## Ti2NbIn [Fm-3m], (110) surface, 4.6 Å film
MS-PBEl results
remark: doubtful: it includes the strain energy of another functional's geometry
surface energy σ: 1.79 J m-2

## (100)-oriented orthorhombic CaMnOS surface [Cmc21], 9.4 Å film
DFT (PBEsol) results
remark: not the ground state
surface energy σ: 0.88 J m-2

## (010)-oriented monoclinic CuGeSiP3 surface [Cm], 3.7 Å film
PET-OMAD-S (machine-learned potential) results
surface energy σ: 0.78 J m-2

## trigonal Ru2RhAl3 intermetallic [P-3m1], (10-10) slab, 18.2 Å film
WC results
remark: doubtful: it includes the strain energy of another functional's geometry
surface energy σ: 3.00 J m-2

## trigonal MgYNi2Ga2 intermetallic [P-3m1], (10-10) slab, 7.2 Å film
SevenNet-l3i5 (machine-learned potential) results
surface energy σ: 1.05 J m-2

## monoclinic PbCd2ZnSe4 (lead cadmium zinc selenide) [Cm], (010) slab, 6.4 Å film
r2SCAN meta-GGA results
surface energy σ: 0.24 J m-2

## rhombohedral Mg2InN (magnesium indium nitride) [R-3m], (11-20) slab, 6.4 Å film
PET-OMat-S (machine-learned potential) results
surface energy σ: 1.05 J m-2

## monoclinic Y2Cu2Ga intermetallic [C2/c], (010) slab, 10.8 Å film
DFT-LDA results
remark: doubtful: it includes the strain energy of another functional's geometry
surface energy σ: 1.67 J m-2

## (010)-oriented triclinic LuMoO4Cl surface [P-1], 11.9 Å film
DFT-LDA results
remark: doubtful: it includes the strain energy of another functional's geometry
surface energy σ: 0.58 J m-2

## (100)-oriented orthorhombic ordered Ta0.5Nb0.5N surface [Imm2], 4.3 Å film
SevenNet-l3i5 (machine-learned potential) results
surface energy σ: 3.26 J m-2

## orthorhombic TaIr5 intermetallic [Cmmm], (100) slab, 5.8 Å film
DFT (PBEsol) results
surface energy σ: 3.56 J m-2

## orthorhombic WGe2 (tungsten germanide) [Pnma], (100) slab, 12.7 Å film
PET-OMat-S (machine-learned potential) results
surface energy σ: 1.50 J m-2

## orthorhombic BaBi2O6 (barium bismuth oxide) [Fddd], (010) slab, 6.1 Å film
HSE06 hybrid DFT results
surface energy σ: 0.72 J m-2

## orthorhombic IrB (iridium boride) [Pnma], (010) slab, 7.7 Å film
DFT (PBEsol) results
surface energy σ: 2.44 J m-2

## hexagonal SrCuGe (strontium copper germanide) [P-6m2], (11-20) slab, 8.3 Å film
PET-MAD-S 1.6 (machine-learned potential) results
surface energy σ: 0.98 J m-2

## tetragonal Y2ZnAl intermetallic [P4/mmm], (110) slab, 7.5 Å film
HSE12+SOC results
remark: doubtful: it includes the strain energy of another functional's geometry
surface energy σ: 1.22 J m-2